Calculated properties

crystal & symmetry & system & functional & remark & surface energy [J/m2] \\
\hline
Zr₂GaC (11-20) & R3m & 8.2 Å film & HSE06 & doubtful: it includes the strain energy of another functional's geometry & 2.0 \\